Computed values

Calculations on NaTi(HF$_{2}$)F$_{4}$ [P$\bar{1}$] with DFT-r2SCAN yield a net magnetic moment of 0.00 μB per atom.